Compound & Functional & PBEsol volume at 300 K including vibrational effects [Å^3/atom] \\
\hline
zincblende magnesium selenide & PBEsol, at 300 K with vibrations & 26.33 \\